Computed values

At the rVV10 level, C6H6N2O2Te in #2 shows a calculated smallest direct gap of 2.079 eV.
At the HSE06 hybrid DFT level, CdPb4Se3Te2 in #8 (lattice fixed to that of CdHg4Se3Te2) shows a calculated smallest direct gap of 1.382 eV.
According to SCAN, Li2BaCrO4 in #121 (remark: doubtful: it includes the strain energy of another functional's geometry) has an energy of formation of -2.50 eV per atom.
At the GLLB-SC level, Tl2CdGeS4 in #121 shows a mean electron mass of 0.50 electron masses.
At the WC level, LiTaTe2 in #194 shows an elastic Debye temperature of 253.2 K.
At the r2SCAN meta-GGA level, NaCl3 in #166 (remark: doubtful) shows a hole mass (harmonic mean over directions) of 2.292 m_e.
At the HSEsol level, D022 TaAl3 in #139 shows a calculated band gap of 0.00 eV. When TaAl3 (I4/mmm) is measured, the band gap is 0 eV (metallic, no gap).
According to AM05, beta-Ge3N4 (under +3.6% shear between [1-100] and [11-20]) (remark: doubtful) has a hole mass (harmonic mean over directions) of 6.780 m_e.